First-principles data

formula, space group, case, functional, result
Lu2O2IBr, R-3m, -, HSE06, theoretical energy gap 3.09 eV
Ce4Rh3, I-43d, -, r2SCAN, heat of formation -0.69 eV per atom
Mg2TiS4, Cmmm, -, HSE06, mean atomic volume 19.3 Å³ per atom
Na2MgTiS4, I-4, -, r2SCAN+rVV10, density ρ 2.08 g/cm3; energy relative to competing phases 93 meV atom⁻¹; cohesive energy per atom 4.13 eV per atom
NbS2Br2, C2/m, -, HSE06, theoretical energy gap 2.28 eV
BiBeHBO4(OH), Cc, -, HSE06, theoretical smallest direct gap 5.40 eV
Li2CrO4, I-42d, temperature: 300, "Boltzmann equation in PET-OMat, on a structure that the potential relaxed and DFT didn't", "proportion of lattice thermal conductivity due to interband phonon tunnelling at 300 K (Boltzmann transport, machine-learned interatomic potential) 9 %; four-phonon scattering rate normalized to the total rate for heat-carrying phonons at 300 K (BTE with MLP force constants) 11 %; thermal-conductivity-weighted median phonon mean free path at 300 K from the BTE with a machine-learning interatomic potential 24.2 nm"
Na2LiPS4, I-42m, -, r2SCAN+rVV10, hydrostatic piezoelectric coefficient d_h 0.0 pC/N; max. piezoelectric shear coefficient d_shear 70.6 pC/N; k²_max (thickness-shear mode) 36.0 %